formula, symmetry, system, method, remark, result
PdMo₂Nb₃, P4/mmm, -, PET-MAD-S 1.6 (machine-learned potential), without LO-TO splitting, top zone-centre optical mode 243 cm^-1
Ti4CN3, Cmmm, -, DFT-PBEsol, -, incompressibility 293 GPa
AgLaMg₄, P4/mmm, on the lattice of Mg4ScAg, SCAN+rVV10, -, "near-Fermi-level density of states (DOS, window half-width ≈ 0.2 eV) 0.514 states/eV per atom"
Cu₂ScLaO₂Te₂, P4mm, -, SevenNet-l3i5 (machine-learned potential), -, cell volume per atom 19 Å³ per atom